We ran r2SCAN+rVV10 on Pb4CaTe5 (space group #139) and found that its hole mass (in the ab plane) is 0.16 m_e and its hole mass (along c) is 0.88 m_e. When AgSbCl4 (space group #15) is calculated with r2SCAN+rVV10, the hole mass (at 3° from the normal to the ab plane) is 0.35 m_e, the hole mass (along b) is 1.3 m_e and the hole mass (at 3° from a) is 5.1 m_e. When Ga2BaGe2O8 (space group #14) is calculated with DFT (r2SCAN), the hole mass (at 8° from c) is 9.5 m_e, the hole mass (along b) is 23 m_e and the hole mass (at 8° from the normal to the bc plane) is 39 m_e. When CaV4O20P4 (space group #2) is calculated with r2SCAN+U, the hole mass (at 16° from [1−11]) is 6.3 m_e. We ran r2SCAN+rVV10 on C5H11N2O5P (space group P-1) and found that its hole mass (at 6° from a) is 2.7 m_e and its hole mass (at 9° from the normal to the ac plane) is 4.7 m_e. When C14H15N5O6 (space group #7) is calculated with r2SCAN+rVV10, the hole mass (along c) is 8.7 m_e and the hole mass (along b) is 21 m_e. When ZrCaSiO5 (space group #15) is calculated with DFT (r2SCAN), the hole mass (along c) is 0.55 m_e and the hole mass (normal to the bc plane) is 35 m_e. We ran DFT (r2SCAN) on PMCA SnZnCu2S4 and found that its hole mass (in the ab plane) is 0.70 m_e and its hole mass (along c) is 0.94 m_e. When MoBaF7 (space group #14) is calculated with r2SCAN+U, the hole mass (along [101]) is 24 m_e. When ordered K0.25Na0.75H (space group #139) is calculated with DFT (r2SCAN), the hole mass (in the ab plane) is 1.9 m_e and the hole mass (along c) is 11 m_e. We ran r2SCAN+rVV10 on SnAg2Se2S (space group #36) and found that its hole mass (along a) is 1.2 m_e, its hole mass (along c) is 1.2 m_e and its hole mass (along b) is 2.3 m_e. When Pb3Bi2Se6 (space group R-3m) is calculated with r2SCAN+rVV10, the hole mass (in the ab plane) is 0.34 m_e and the hole mass (along c) is 0.65 m_e. We ran r2SCAN+rVV10 on Fr2InBr5 (space group I4mm) and found that its hole mass (in the ab plane) is 1.9 m_e and its hole mass (along c) is 39 m_e. When NaCs5Cl6 (space group #12) is calculated with r2SCAN+rVV10, the hole mass (along a) is 5.0 m_e, the hole mass (normal to the ab plane) is 6.2 m_e and the hole mass (along b) is 7.9 m_e. We ran r2SCAN+rVV10 on ZnRbO (space group #71) and found that its hole mass (along a) is 0.41 m_e and its hole mass (along b) is 2.0 m_e. We ran r2SCAN+rVV10 on Ca2IClF2 (space group #99) and found that its hole mass (in the ab plane) is 0.55 m_e. When Sr4SCl6 (space group #137) is calculated with r2SCAN+rVV10, the hole mass (in the ab plane) is 29 m_e. We ran DFT (r2SCAN) on AlSr3O4F (space group #140) and found that its hole mass (in the ab plane) is 2.6 m_e and its hole mass (along c) is 1.6 m_e. We ran r2SCAN+rVV10 on ScAgTe2 (space group #160) and found that its hole mass (in the ab plane) is 0.26 m_e and its hole mass (along c) is 0.74 m_e. We ran DFT (r2SCAN) on CaC2 (space group #139) and found that its hole mass (in the ab plane) is 2.4 m_e and its hole mass (along c) is 4.0 m_e. We ran DFT (r2SCAN) on Ti2ZnSrO6 (space group #15) and found that its hole mass (at 3° from the normal to the bc plane) is 1.5 m_e, its hole mass (along b) is 3.9 m_e and its hole mass (at 3° from c) is 7.6 m_e. When TlNa2AsBr6 (space group #146) is calculated with r2SCAN+rVV10, the hole mass (in the ab plane) is 0.63 m_e and the hole mass (along c) is 0.61 m_e. We ran r2SCAN+rVV10 on C16H10CdN4O4S2 (space group #2) and found that its hole mass (at 4° from b) is 2.7 m_e, its hole mass (at 5° from the normal to the ab plane) is 26 m_e and its hole mass (at 8° from the normal to the bc plane) is 39 m_e. When MnCa2KCl8 (space group #10) is calculated with r2SCAN+U+rVV10, the hole mass (at 17° from [101]) is 5.6 m_e and the hole mass (at 13° from [10−1]) is 13 m_e.